TaNb2AuC2S in R3m | DFT-r2SCAN | cell volume per atom: 14 Å³/atom
Sr4HfTi2O10 in Cmce | DFT-HSE06 | cell volume per atom: 13 Å³/atom
Zr3C2Sb2 in P-3m1 | DFT-r2SCAN | cell volume per atom: 20 Å³/atom
YMn3SnB in P6/mmm | DFT-r2SCAN | cell volume per atom: 16 Å³/atom